Computed values

We ran r2SCAN meta-GGA on the (110) surface of Ni3Cu [P4/mmm] (8.7 Å film) and found that its mean distance to the nearest neighbour is 2.420 Å, its distance between the film's outermost nuclei is 7.024 Å and its shortest distance between two atoms is 2.386 Å. When a two-dimensional (2D) nanosheet of 1T-CoSe₂ (2 layers) is calculated with r2SCAN+rVV10, the mean distance to the nearest neighbour is 2.347 Å, the height between the outermost atoms is 7.889 Å and the mean spacing of the layers is 5.248 Å. When the (110) surface of Nb8Ni [I4/mmm] (13.5 Å film) is calculated with r2SCAN meta-GGA, the mean distance to the nearest neighbour is 2.745 Å, the distance between the film's outermost nuclei is 11.19 Å and the shortest distance between two atoms is 2.681 Å. We ran r2SCAN meta-GGA on Ta₂WO₆(001) surface [P4₂/mnm] (8.5 Å film) and found that its mean distance to the nearest neighbour is 1.970 Å, its distance between the film's outermost nuclei is 7.081 Å and its shortest distance between two atoms is 1.897 Å. We ran r2SCAN meta-GGA on ZnMoN₂(11-20) surface [P6₃mc] (4.3 Å film) and found that its mean distance to the nearest neighbour is 1.895 Å, its distance between the film's outermost nuclei is 3.671 Å and its shortest distance between two atoms is 1.808 Å. We ran r2SCAN+D3(BJ) on a sheet of Sc2Sb2Se3Te3 [Cm] (1 layer) and found that its mean distance to the nearest neighbour is 2.818 Å, its height between the outermost atoms is 6.982 Å, its lattice constant a is 4.069 Å and its lattice constant b is 7.041 Å. When Pb₃SeTe₂(001) surface [P4/nmm] (18.8 Å film) is calculated with HSE06 hybrid DFT, the mean distance to the nearest neighbour is 3.017 Å, the distance between the film's outermost nuclei is 15.99 Å and the shortest distance between two atoms is 2.904 Å. When the (010) surface of Y2RhSi2 [C2/m] (8.3 Å film) is calculated with r2SCAN meta-GGA, the mean distance to the nearest neighbour is 2.584 Å, the distance between the film's outermost nuclei is 6.508 Å and the shortest distance between two atoms is 2.298 Å. When YZrPSe(11-20) surface [R3m] (3.8 Å film) is calculated with r2SCAN meta-GGA, the mean distance to the nearest neighbour is 2.549 Å, the distance between the film's outermost nuclei is 2.859 Å and the shortest distance between two atoms is 2.455 Å. We ran HSE06 hybrid DFT on the (010) surface of Al2NP [Cm] (6.9 Å film) and found that its mean distance to the nearest neighbour is 1.958 Å, its distance between the film's outermost nuclei is 6.183 Å and its shortest distance between two atoms is 1.791 Å. We ran r2SCAN meta-GGA on the (100) surface of Mg2Rh2Al [P4/mbm] (6.3 Å film) and found that its mean distance to the nearest neighbour is 2.505 Å, its distance between the film's outermost nuclei is 5.092 Å and its shortest distance between two atoms is 2.355 Å. When Ti₄CuGaN₂(11-20) surface [P-6m2] (5.9 Å film) is calculated with r2SCAN meta-GGA, the mean distance to the nearest neighbour is 2.112 Å, the distance between the film's outermost nuclei is 4.464 Å and the shortest distance between two atoms is 1.909 Å. When Sc₂ZrIn(100) surface [I-4m2] (4.3 Å film) is calculated with r2SCAN meta-GGA, the mean distance to the nearest neighbour is 2.961 Å, the distance between the film's outermost nuclei is 2.427 Å and the shortest distance between two atoms is 2.918 Å. We ran DFT (PBEsol) on ScFe₄As₂(100) surface [P4₂/mnm] (10.4 Å film) and found that its mean distance to the nearest neighbour is 2.376 Å, its distance between the film's outermost nuclei is 10.05 Å and its shortest distance between two atoms is 2.278 Å. When Ba₄Sr₂Ca₃(010) surface [C2/m] (9.3 Å film) is calculated with r2SCAN meta-GGA, the mean distance to the nearest neighbour is 4.074 Å, the distance between the film's outermost nuclei is 7.775 Å and the shortest distance between two atoms is 4.003 Å. We ran DFT (PBEsol) on a (11-20) film of AlB2 (about 8 Å thick, with Zr for the outermost Al) and found that its mean distance to the nearest neighbour is 1.910 Å, its height between the outermost atoms is 6.371 Å and its distance from a replaced site to the nearest atom of the rest of the film is 2.417 Å. We ran r2SCAN meta-GGA on ScHfTi₂Sb₂(100) surface [I4mm] (3.9 Å film) and found that its mean distance to the nearest neighbour is 2.832 Å, its distance between the film's outermost nuclei is 3.359 Å and its shortest distance between two atoms is 2.767 Å. We ran HSE06 hybrid DFT on Ra₂TlTaO₆(110) surface [Fm-3m] (12.0 Å film) and found that its mean distance to the nearest neighbour is 2.174 Å, its distance between the film's outermost nuclei is 11.46 Å and its shortest distance between two atoms is 1.824 Å. We ran r2SCAN meta-GGA on NbAlC(110) surface [P4/nmm] (4.4 Å film) and found that its mean distance to the nearest neighbour is 2.056 Å, its distance between the film's outermost nuclei is 2.431 Å and its shortest distance between two atoms is 2.015 Å. We ran r2SCAN meta-GGA on Fe₂Ni₃Cu(110) surface [P4/mmm] (7.0 Å film) and found that its mean distance to the nearest neighbour is 2.436 Å, its distance between the film's outermost nuclei is 5.536 Å and its shortest distance between two atoms is 2.397 Å. When Ca₂CuF₈(100) surface [C2/m] (13.3 Å film) is calculated with r2SCAN meta-GGA, the mean distance to the nearest neighbour is 1.970 Å, the distance between the film's outermost nuclei is 11.31 Å and the shortest distance between two atoms is 1.744 Å. We ran DFT (PBEsol) on a slab model of the (110) surface of BaCaZn (about 11 Å thick, with La for the outermost Ba) and found that its mean distance to the nearest neighbour is 3.115 Å, its height between the outermost atoms is 8.410 Å and its distance from a replaced site to the nearest atom of the rest of the film is 3.073 Å. When a two-dimensional (2D) nanosheet of RhTeBr [C2/m] (3 layers) is calculated with HSE06+D3, the mean distance to the nearest neighbour is 2.583 Å, the height between the outermost atoms is 14.98 Å and the mean spacing of the layers is 6.031 Å. When a (11-20) film of HgSnBi2 (about 9 Å thick ({110} on the underlying cubic axes), with Mg for the outermost Hg) is calculated with DFT (PBEsol), the mean distance to the nearest neighbour is 3.017 Å, the height between the outermost atoms is 6.980 Å and the distance from a replaced site to the nearest atom of the rest of the film is 2.988 Å.